First-principles data

At the HSE06 + one-dimensional multiphonon theory level, the N<sub>O</sub>–N<sub>O</sub> pair in monoclinic hafnium dioxide in #14 (on the O site with 4 Hf neighbours at a mean 2.20 Å and the O site with 4 Hf neighbours at a mean 2.20 Å, net spin 0 μB at charge 0 and 1 μB at charge -1, in a metastable form at charge 0) (remark: one charge is never the lowest (negative U); a lower electronic state was found; the carrier changes its orbital on the way; the host also self-traps holes; other routes probably dominate; such values missed their lab check badly, and real capture can be far faster) shows a direct multiphonon capture cross-section at 300 K (hole capture at charge -1) of 1.9e-19 cm², a direct multiphonon capture cross-section at 150 K (hole capture at charge -1) of 2.1e-19 cm², a direct multiphonon capture cross-section at 450 K (hole capture at charge -1) of 2e-19 cm², a direct multiphonon capture coefficient at 300 K (hole capture at charge -1) of 1.3e-12 cm³/s and an activation energy of the capture cross-section near 300 K (hole capture at charge -1) of 0.00 eV.